{"formula": "amorphous InGaZnO₄ generated with a cooling rate of 3 K/ps", "case": "O atom (bonded to 1 In, 1 Ga and 2 Zn; to 1 Ga and 2 Zn without the defect; 2.81 Å from the defect) at interstitial H (charge -1; as a hydroxyl; nearest metals Ga at 2.6 Å, Ga at 2.6 Å, Zn at 3.1 Å, Zn at 3.1 Å and Zn at 3.2 Å)", "xc": "HSE06 on r2SCAN geometries", "remark": "such values missed their lab check; a learned potential made the glass; metals trap two of the electrons, and in HSE06 such forms are almost never as stable as charge +1; includes a lasting rearrangement of the glass; the sign means little, as η is near 1", "electric quadrupole coupling constant C_Q of the O-17 nucleus [MHz]": 2.36}